## Ge:Hf0.5Zr0.5O2 in the antipolar Pbca phase, 6.25 cation% Ge, clamped to the polar phase's (001) plane at 0% biaxial strain, in its own lowest orientation, one quasi-random Hf15Zr15Ge2O64 cell
HSE06 on r2SCAN+rVV10 geometries results
remark: not checked against measurements
highest occupied level relative to that of the polar Pca2_1 film, aligned at the anions: 0.13 eV
CBM relative to the polar Pca21 film's CBM, anion-aligned: -0.34 eV

## bare Mo(110) versus amorphous SiO2 with 4.1 OH per nm², initial uptake of bis(cyclopentadienyl)dihydridomolybdenum after the inhibitor (dimethylamino)trimethylsilane (100 Pa; a full layer wherever it stays), precursor at 10 Pa
transition-state theory on r2SCAN+rVV10 (no better than guessing on published processes) results
remark: this method missed its lab check on sticking probabilities; first steps on ideal surfaces, not a film's selectivity; one patch of a glass that a learned potential made; the slab has a lower form; this approach missed its lab check on selectivity; uptake on Mo(110) is rough; uptake on SiO2 is rough
log10 of the ratio of the uptake rate on Mo(110) to that on SiO2 at 150 °C: 35.3
log10 of the ratio of the uptake rate on Mo(110) to that on SiO2 at 250 °C: 28.4

## amorphous HfO2 with 6.7×10¹⁴ OH/cm², reaction ZrCp(NMe2)3 → Zr(C5H5)(NMe2)2* + NMe2* (ZrCp(NMe2)3 = (cyclopentadienyl)tris(dimethylamido)zirconium), 1.19 nm² cell
r2SCAN+rVV10 results
remark: one patch of a glass that a learned potential made
length of the new Zr-O bond in the product: 2.37 angstrom
length of the new N-Hf bond in the product: 2.13 angstrom

## amorphous SiO2 with 4.1 OH per nm², reaction O-H* + Mo(PhEt)2 → O-Mo(PhEt)(PhEt·H)* (Mo(PhEt)2 = bis(ethylbenzene)molybdenum) at a full inhibitor layer of (dimethylamino)trimethylsilane (bound by SiMe3(NMe2) + H* → SiC3H9* + C2H7N; 2.8 per nm²), 1.45 nm² cell, gas at 10 Pa
transition-state theory on optB88-vdW//r2SCAN+rVV10 results
remark: not checked against measurements; a spectator ligand has slipped on or left its metal; an unconfirmed saddle; one patch of a glass that a learned potential made; the product can fall back, so it assumes a further step that takes 1 s; the slab has a lower form; with estimated vibrations
log10(r_net / s⁻¹) per site at 150 °C, competing reactions neglected: -42.1
log10(r_net / s⁻¹) per site at 250 °C, competing reactions neglected: -37.0
log10(r_net / s⁻¹) per site at 350 °C, competing reactions neglected: -33.6

## CH3C(CH)(CH3)N* → CH3C(CH)CH3* + N* on the Si-terminated (10-11) surface of hexagonal MoSi2
optB88-vdW//rev-vdW-DF2 results
remark: the same calculation in rev-vdW-DF2 missed its lab check
barrier height from the adsorbed reactant to the transition state: 0.79 eV

## NH2/NH-terminated amorphous Si3N4 (4.3 NH2/nm², 4.3 NH/nm²), FC6H4NH2 adsorbed, 1.16 nm² cell
optB88-vdW//r2SCAN+rVV10 results
remark: not checked against measurements; one patch of a glass that a learned potential made; the reference surface relaxed to a lower form; the slab has a lower form
E_ads of the molecule (negative = bound): -1.01 eV

## solid Fe(C7H7O)2 (C7H7O has SMILES CC([O-])=C1C=CC=C1), molecular crystal, space group P21/c, 4 formula units per primitive cell
rev-vdW-DF2 results
ρ_calc: 1.640 g cm⁻³
length of the crystallographic unique axis: 12.800 angstrom
lowest optical phonon frequency at Γ: 23 cm⁻¹

## gas-phase reaction MoCl(NH2)4 → MoCl(NH2)3 + NH2
a collision-limit estimate on ωB97M-V//PBE0-D3(BJ) results
remark: not checked against measurements; a ground state's spin is unsure
upper-bound log10 k(p→∞) at 200 °C, with k in s⁻¹: -9.0
upper-bound log10 k(p→∞) at 300 °C, with k in s⁻¹: -4.2
upper-bound log10 k(p→∞) at 400 °C, with k in s⁻¹: -0.8

## a-Al2O3 with surface OH (rearranged structure) after OH → Cl exchange at 1.8 sites/nm², reaction OH(surface) + 1/2 Cl2(g) → Cl(surface) + 1/2 O2(g) + 1/2 H2(g), 1.11 nm² cell
HSE06//r2SCAN+rVV10 results
remark: not checked against measurements; a rebuilt layer, which a real surface needn't reach; one patch of a glass that a learned potential made
average reaction energy from zero to this coverage: 1.30 eV

## InGaZnO4 (IGZO) (P2/m, monoclinic), Rh atom occupying a Ga lattice site, with its cations ordered, net spin 0 μB at charge +2 and 1 μB at charge +1
DD-r2SCAN results
remark: a lower electronic state was found; from an extrapolated curve; such barriers missed their lab check, and real ones can be far lower
classical barrier for electron capture at charge state +2 (configuration-coordinate diagram): 0.60 eV

## gaseous GaH3(SMe2), name: (dimethyl sulfide)trihydridogallium
ωB97M-V without VV10//ωB97X-D3(BJ) results
remark: not checked against measurements
mean static electronic polarisability: 12.4 Å3

## amorphous InGaZnO_x (In/Ga/Zn molar ratio 4/2/3), O atom (neighbours Ga at 1.83 Å (which has 3 O), In at 2.11 Å (6 O), In at 2.14 Å (4 O); 2.7 Å from the defect) at an O vacancy holding one H (charge 0; as H on metal; the missing O was bonded to 1 In, 1 Ga and 2 Zn; nearest metals In at 1.7 Å, In at 2.2 Å, In at 2.3 Å, Zn at 2.9 Å and Ga at 3.4 Å)
DFT-r2SCAN results
remark: not checked against measurements; a learned potential made the glass; this form is never the stable one in HSE06
¹⁷O Fermi contact term: -33.4 MHz
¹⁷O HFC tensor principal value of least magnitude: -26.1 MHz
principal ¹⁷O HFCC (middle in magnitude): -26.2 MHz
largest-magnitude principal component of the oxygen-17 hyperfine interaction: -48.0 MHz

## W(100) slab with a single C-for-W substitution at 4.6 Å depth, C relaxes off the site
BEEF-vdW on rescaled rev-vdW-DF2 geometries results
remark: the same calculation in rev-vdW-DF2 missed its lab check on pure metals
ΔEf(C_W) vs. CH4(g) − 2 H2(g) and solid W: 4.34 eV

## Al (aluminum) (Fm-3m, cubic), free-standing 2.99 nm thick (100) film, 15 atomic layers, 300 K, current along [011]
DFT-r2SCAN results
remark: not checked against measurements
Sharvin conductance per unit width with EF shifted by -0.2 eV: 48.5 G₀/nm
Sharvin conductance per unit width with EF shifted by -0.1 eV: 48.3 G₀/nm
Sharvin conductance per unit width with EF shifted by +0.1 eV: 49.1 G₀/nm
Sharvin conductance per unit width with EF shifted by +0.2 eV: 49.8 G₀/nm

## otherwise H-covered Si(110), reaction SiHCl3(g) → SiCl3* + H* (dissociative adsorption) at two bonded surface atoms (bare Si and bare Si), 1.25 nm² cell
HSE06-D3(BJ)//r2SCAN+rVV10 with a CCSD(T) cluster correction results
remark: not checked against measurements
adsorption energy of the reactant before it reacts (negative values mean binding): -0.45 eV
ΔE_rxn from the separated reactants to the product: -2.32 eV

## CH3CH2NHCH3 adsorbed on Ni-terminated δ-Ni2Si(100) (axes b < a < c)
rev-vdW-DF2 results
remark: this method missed its lab check
surface binding energy of the adsorbate, Eb (negative if bound): -1.56 eV
formation energy w.r.t. CH4(g) + NH3(g) + H2(g): 0.88 eV

## beta-Ga2O3 (C2/m), Ni on Ga's site, charge 0, spin 1/2, on the Ga site with 6 O at a mean 2.00 Å, about C1 symmetry, nucleus: O with 3 Ga at 1.85 to 2.03 Å and 1 Ni at 2.12 Å, 2.12 Å from the atom with the most spin
PBEsol on HSE06 geometries results
isotropic part of the ¹⁷O hyperfine tensor: -48.9 MHz
¹⁷O anisotropic HFCC A_aniso (A∥ = A_iso + 2A_aniso): -15.6 MHz
e²qQ/h for ¹⁷O: -2.41 MHz
site spin magnetisation (Voronoi-cell integration): 0.095 electrons

## hydroxylated anatase-phase TiO2(001), 4.7 terminal OH per nm², after adsorbing 4.7 HCl per nm², removal of one surface atom as H2O(g), 1.28 nm² cell
HSE06//r2SCAN+rVV10 results
remark: not checked against measurements; an upper bound
minimum removal energy over the sites sampled, any ligands coming from the surface: 1.09 eV

## gas-phase reaction cyclo[C(CH2CH3)CH2CH2CHCHCH] → cyclo[C(CH2)CH2CH2CHCHCH] + CH3
rev-vdW-DF2//PBE0-D3(BJ) results
enthalpy change for the reaction at 298 K: 270.9 kJ/mol

## In_Sn point defect in suspended monolayer 1T-SnSe2
r2SCAN+rVV10 results
remark: a lower bound, as the guest's own compounds aren't counted; not checked against measurements
ΔHf(q = 0), Sn-rich, In referenced to its elemental solid: 0.44 eV
ΔHf(q = 0), Se-rich, In referenced to its elemental solid: -0.68 eV

## interstitial H near the SiO2/4H-SiC interfaces on both polar faces, 2.4 Å into the 4H-SiC from interface 2, the C face, (000-1), of 4H-SiC against SiO2, bonded to 1 C + 1 Si at charge +1, bonded to 1 C at charge -1
DFT-HSE06 results
remark: one site in one model; shallow levels aren't counted
equilibrium defect charge at EF − EV = 0, referenced to the 4H-SiC valence band: 1 e
equilibrium charge state at EF = EC in 4H-SiC: -1 e

## AuAl (P21/m), antisite disorder, long-range order parameter 0.00, where 1 is ordered and 0 random, atoms at rest, averaged over directions
r2SCAN + Kubo-Greenwood on PBEsol geometries results
remark: not checked against measurements; the perfect host distorts too; the lattice partly rebuilt itself on relaxing; a cell changed shape, which a film might not allow; not fully relaxed
residual resistivity ρ0: 94.6 uOhm cm

## isolated neutral Mg–Sr diatomic system, lowest electronic state found, spin-unrestricted
scalar-relativistic MP2 results
remark: unlike r2SCAN's
number of excess majority-spin electrons at a distance of 0.7 Å: 2
number of excess majority-spin electrons at a distance of 0.8 Å: 2
number of excess majority-spin electrons at a distance of 0.9 Å: 2
number of excess majority-spin electrons at a distance of 1 Å: 2
number of excess majority-spin electrons at a distance of 2.6 Å: 0.00
number of excess majority-spin electrons at a distance of 2.8 Å: 0.00

## gas-phase negative ion formation via e⁻ + TiCl(NH2) → Ti(NH2) + Cl⁻
CCSD(T)//ωB97X-D3(BJ) results
remark: not checked against measurements
thermodynamic threshold (T = 0 K): 1.65 eV